{"compound": "cobalt phosphosulfide (CoPS)", "space_group": "#31", "system": "(010) facet, film 8.7 angstroms in thickness", "method": "DFT-LDA", "work function [eV]": 5.4}